compound & space group & functional & remark & magnetic moment per atom [μB/atom] \\
\hline
monoclinic CdLiNaO$_{2}$ & C2/m, #12 & r2SCAN & - & 0.0 \\
rhombohedral Cu$_{3}$Pt$_{4}$ & R3, #146 & r2SCAN+rVV10 & - & 0.0 \\
tetragonal ordered ZnTe$_{0.2}$Se$_{0.8}$ & I$\bar{4}$, #82 & r2SCAN & - & 0.0 \\
cobalt blue (CoAl$_{2}$O$_{4}$) & - & r2SCANh & - & 0.0 \\
tetragonal V$_{2}$Sb & I4/mmm, #139 & r2SCAN & - & 0.0 \\
cubic InMoZr$_{2}$ & Fm$\bar{3}$m, #225 & r2SCAN & - & 0.0 \\
RuNbO4 & I41md & r2SCAN & - & 0.2 \\
Rb4CdCl6 & R-3c & r2SCAN+rVV10 & - & 0.0 \\
tetragonal NiSrGe$_{3}$ & I4mm, #107 & r2SCAN & - & 0.0 \\
TbSeBr & Pmmn & r2SCAN+rVV10 & 4f moments left out & 0.0 \\
tetragonal AlGa$_{10}$Zn$_{2}$Hf$_{3}$ & P4mm, #99 & r2SCAN+rVV10 & - & 0.0 \\
Bi2GeTe4 & R-3m & optB88-vdW & - & 0.0 \\
Ta3SiTe6 & Pnma & r2SCAN & - & 0.0 \\
triclinic Ti$_{7}$MnCa$_{32}$N$_{32}$ & P1, #1 & r2SCANh & the magnetic order is undecided & 0.0 \\
tetragonal TiLa$_{4}$N$_{5}$ & I4, #79 & r2SCAN & - & 0.0 \\
Th2S3-type titanium sesquioxide & Pnma, #62 & r2SCAN & - & 0.0 \\
Be16Si15CAs16P16 & P1 & r2SCANh & - & 0.0 \\
monoclinic Cu$_{3}$NaSb$_{2}$ & C2/m, #12 & r2SCAN & - & 0.0 \\
cubic InTi$_{3}$N & Pm$\bar{3}$m, #221 & r2SCAN+rVV10 & - & 0.0 \\
orthorhombic Sc$_{6}$SbSe$_{4}$ & Cmcm, #63 & r2SCAN+rVV10 & - & 0.0 \\
cubic AuSc$_{3}$N & Pm$\bar{3}$m, #221 & r2SCAN & - & 0.1 \\
triclinic TcPd$_{8}$Se$_{15}$ & P1, #1 & r2SCAN+rVV10 & the magnetic order is undecided & 0.1 \\
CaMnSnO4 & Imma & r2SCAN+U & - & 0.0 \\
orthorhombic MoY$_{3}$O$_{7}$ & C222$_{1}$, #20 & r2SCAN+U & the magnetic order is undecided & 0.1 \\
Rb16K7SrRh8Cl48 & Cm & r2SCAN & the magnetic order is undecided & 0.0 \\
cubic PdAsSe & P2$_{1}$3, #198 & r2SCAN & - & 0.0 \\
monoclinic Ni$_{2}$Ti$_{6}$N & C2/m, #12 & r2SCAN & - & 0.0 \\
rhombohedral TiCaAsTe & R3m, #160 & r2SCAN & the magnetic order is undecided & 0.0 \\
tetragonal MnCsAs & P4/nmm, #129 & r2SCAN+rVV10 & - & 0.0 \\
orthorhombic HgDy$_{4}$Se$_{2}$ & Cmcm, #63 & r2SCAN+rVV10 & 4f moments left out & 0.0 \\
tetragonal Hg$_{7}$CaTl$_{24}$Br$_{40}$ & I$\bar{4}$m2, #119 & HSEsol & - & 0.0 \\
hexagonal Ir$_{3}$GdB$_{2}$ & P6/mmm, #191 & r2SCAN & the magnetic order is undecided & 1.2 \\